Calculated properties

HSE gives an ultrathin sheet of V2O5 (vanadium pentoxide) (uniaxial ε = +3% along the shortest lattice translation) a calculated band gap of 3.55 eV.
AM05 gives PtPdGe2 (space group Pmn21) (+2% uniaxial strain along [100], other dimensions held) a density of states within about 0.2 eV of the Fermi level of 0.298 states/eV per atom.